First-principles data

KLaSn₂O₆ (P4/mmm) by DFT (PBE) -> mean electronic relative permittivity 4.745, long-wavelength refractive index (mean over directions) 2.178
TiGeO₄ (Cmmm), -0.8% (001) biaxial strain by DFT (PBE) (remark: doubtful) -> mean electronic relative permittivity 6.019, long-wavelength refractive index (mean over directions) 2.453